DFT results

At the rev-vdW-DF2 level, the reaction IrCp(CO)2* → IrCp(CO)* + CO* on Ir(111) shows a Ir-C distance in the transition state (breaking bond) of 2.41 Å, a magnitude of the transition state's imaginary frequency (rigid slab) of 79 cm-1, a net Bader charge on the adsorbate in the transition state of 0.06 e and a zero-point correction to the forward barrier of 0.04 eV.